Simulation summary

PBEsol+DMFT gives substitutional Mo on the Sn site (Mo_{Sn}) in alpha-tin monosulfide (Pnma) (1 in 16) a highest long-lived on-site d-electron moment in the paramagnetic (PM) phase of 3.080 μB and a max. instantaneous d moment of 3.293 μB. PBEsol+DMFT gives hexagonal InNi6Sb (P-6m2) a highest long-lived on-site d-electron moment in the paramagnetic (PM) phase of 0.111 μB and a max. instantaneous d moment of 0.987 μB. PBEsol+DMFT predicts that cubic InPd2Gd (Fm-3m) has a highest long-lived on-site d-electron moment in the paramagnetic (PM) phase of 0.019 μB, a max. instantaneous d moment of 0.730 μB and a quasi-particle mass in units of the bare band mass of 1.011. PBEsol+DMFT gives tetragonal Ga2Cu4TiSc (P4/mmm) a highest long-lived on-site d-electron moment in the paramagnetic (PM) phase of 0.663 μB, a max. instantaneous d moment of 1.748 μB and a quasi-particle mass in units of the bare band mass of 1.397. PBEsol+DMFT gives the neutral Pb self-interstitial (Pb_{i}) in trigonal PbCoIrO6 (P312) (27-atom cell) a highest long-lived on-site d-electron moment in the paramagnetic (PM) phase of 0.074 μB and a max. instantaneous d moment of 1.222 μB. PBEsol+DMFT predicts that hexagonal CrTa2B6 (P6/mmm) has a highest long-lived on-site d-electron moment in the paramagnetic (PM) phase of 1.569 μB and a max. instantaneous d moment of 2.405 μB. PBEsol+DMFT gives substitutional Sc on the Ti site (Sc_{Ti}) in a sheet of titanium dichloride (1 in 12) a highest long-lived on-site d-electron moment in the paramagnetic (PM) phase of 0.254 μB and a max. instantaneous d moment of 1.571 μB. PBEsol+DMFT gives hexagonal FeCa3N3 (P6_3/m) a highest long-lived on-site d-electron moment in the paramagnetic (PM) phase of 2.539 μB and a max. instantaneous d moment of 2.844 μB. PBEsol+DMFT gives tetragonal Al4Pt2RhRu (P4mm) a highest long-lived on-site d-electron moment in the paramagnetic (PM) phase of 0.059 μB, a max. instantaneous d moment of 1.352 μB and a quasi-particle mass in units of the bare band mass of 1.056. PBEsol+DMFT predicts that tetragonal Ti4O5 (I4/m) has a highest long-lived on-site d-electron moment in the paramagnetic (PM) phase of 0.156 μB and a max. instantaneous d moment of 1.435 μB. PBEsol+DMFT gives tetragonal RuPrGe (100) (P4/nmm) (4.2 Å film) a highest long-lived on-site d-electron moment in the paramagnetic (PM) phase of 0.164 μB, a max. instantaneous d moment of 1.482 μB and a quasi-particle mass in units of the bare band mass of 1.102. PBEsol+DMFT predicts that substitutional Pb on the Mo site (Pb_{Mo}) (site 2 of 3) in rhombohedral Mo5Ti2 (R-3m) (1 in 20) has a highest long-lived on-site d-electron moment in the paramagnetic (PM) phase of 0.130 μB and a max. instantaneous d moment of 1.767 μB. PBEsol+DMFT predicts that substitutional Al on the Nb site (Al_{Nb}) in cubic perovskite NbBaO3 (Pm-3m) (1 in 7) has a highest long-lived on-site d-electron moment in the paramagnetic (PM) phase of 0.154 μB and a max. instantaneous d moment of 1.463 μB. PBEsol+DMFT predicts that rhombohedral CoFe3NbZr (R3m) (remark: not the ground state) has a highest long-lived on-site d-electron moment in the paramagnetic (PM) phase of 0.645 μB, a max. instantaneous d moment of 1.913 μB and a quasi-particle mass in units of the bare band mass of 1.760. PBEsol+DMFT gives substitutional Cd on the Mo site (Cd_{Mo}) in cubic Al2Mo3C (P4_132) (1 in 12) a highest long-lived on-site d-electron moment in the paramagnetic (PM) phase of 0.136 μB and a max. instantaneous d moment of 1.767 μB. PBEsol+DMFT predicts that the (10-10) surface of Ti2TaZn6 (P6/mmm) (18.9 Å film) has a highest long-lived on-site d-electron moment in the paramagnetic (PM) phase of 0.623 μB, a max. instantaneous d moment of 1.820 μB and a quasi-particle mass in units of the bare band mass of 1.360.